{"formula": "h-BN", "sg": "P63/mmc", "case": "Mg on B's site next to a vacancy of B, at the measured lattice, charge -2", "xc": "r²SCAN", "B Bader charge (one atom, 2.4 Å from the defect center) [e]": 2.24, "B Bader charge (one atom, 2.9 Å from the defect center) [e]": 2.17, "N Bader charge (one atom, 2.9 Å from the defect center) [e]": -2.21, "N Bader charge (one atom, 3.1 Å from the defect center) [e]": -2.23, "B Bader charge (one atom, 3.1 Å from the defect center) [e]": 2.12, "N Bader charge (one atom, 3.2 Å from the defect center) [e]": -2.20}